First-principles data

formula & symmetry & method & shear modulus [GPa] & Young's modulus [GPa] \\
\hline
IrTaO$_{4}$ & P$\bar{4}$2$_{1}$m & DFT-r2SCAN & 91 & 245 \\